First-principles data

tetragonal Sn2GaSb (space group No. 122), Cd-on-Ga substitution (Cd_Ga), 1 of 8 replaced by PBEsol → substitution energy 0.58 eV
Ni6In2SnSb (space group P-6m2), Pt substituting for Ni (next to 2 In, 6 Ni and 3 Sb), 1 in 24 by HSE06 → substitution energy 0.26 eV